DFT results

Crystal	Symmetry	Functional	V/N [Å³/atom]
V$_{2}$Sn$_{3}$Te$_{10}$	C2/m	PBEsol	28
Rb2KAt3	P-3m1	PET-MAD-S 1.6 (machine-learned potential)	55